First-principles data

Crystal & System & Method & Remark & Result \\
\hline
a-HfO₂/a-In₃GaZn₂O₈ interface with a nearby oxygen vacancy & 0.5 Å into the amorphous In3GaZn2O8 from interface 1 & HSE06 & one site in one model; one charge is only metastable; the glass itself may hold the carrier; a lower structure may be missing; this method missed its lab check & transition level above valence band of amorphous In3GaZn2O8 (+2/+1) 2.39 eV \\
near-interface Al_In in an a-Al₂O₃/a-In₃GaZn₂O₈ stack & 0.1 Å into the amorphous Al2O3 from interface 1 & HSE06 & one site in one model; a metastable level; the glass itself may hold the carrier; this method missed its lab check & transition level above valence band of amorphous In3GaZn2O8 (+2/+1) 1.26 eV; transition level above valence band of amorphous In3GaZn2O8 (+1/0) 0.78 eV \\